DFT results

At the SCAN+rVV10 level, the (001) surface plane of cubic NaMoF6 in Fm-3m (12.5 Å thick layer) (remark: doubtful: the run may have ended in a false, metastable or unconverged electronic or spin state) shows a vacuum work function of 6.10 eV. According to r2SCAN, the (10-10) surface of TaNiGa in P-62m (21.7 Å film) has a vacuum work function of 4.28 eV. According to mTASK, the (110) surface plane of tetragonal YCuP in I41md (6.9 Å thick layer) has a vacuum work function of 2.71 eV. According to HSE06, the (001) surface plane of cubic TaSi in P213 (10.0 Å thick layer) has a vacuum work function of 4.06 eV.